{"formula": "CsCl-type LiAg", "sg": "Pm-3m", "xc": "DFT-PBEsol", "remark": "doubtful", "average DOS within approximately ±0.4 eV of the Fermi level [states/eV per atom]": 0.262}
{"formula": "HfZrN2", "sg": "I41/amd", "case": "neutral Zr vacancy, 32-atom cell", "xc": "DFT-PBEsol", "average DOS within approximately ±0.4 eV of the Fermi level [states/eV per atom]": 0.259}
{"formula": "rock-salt ScN", "sg": "Fm-3m", "xc": "WC", "average DOS within approximately ±0.4 eV of the Fermi level [states/eV per atom]": 0.038}
{"formula": "1T-TiSe2", "sg": "P-3m1", "case": "S substituting for Se, 1 in 18", "xc": "r2SCAN+D3(BJ)", "average DOS within approximately ±0.4 eV of the Fermi level [states/eV per atom]": 0.275}
{"formula": "δ-WN", "sg": "P-6m2", "xc": "DFT-PBE", "average DOS within approximately ±0.4 eV of the Fermi level [states/eV per atom]": 0.529}
{"formula": "ordered TiSi0.5Ge0.5", "sg": "C2/m", "xc": "DFT-r2SCAN", "average DOS within approximately ±0.4 eV of the Fermi level [states/eV per atom]": 0.569}
{"formula": "SnPtSSe3", "sg": "P3m1", "xc": "PBE+D3(BJ)", "average DOS within approximately ±0.4 eV of the Fermi level [states/eV per atom]": 0.189}
{"formula": "pyrite-type AuSb2", "case": "copper substitutional on gold, 1 in every 8 substituted", "xc": "DFT-PBE", "average DOS within approximately ±0.4 eV of the Fermi level [states/eV per atom]": 0.423}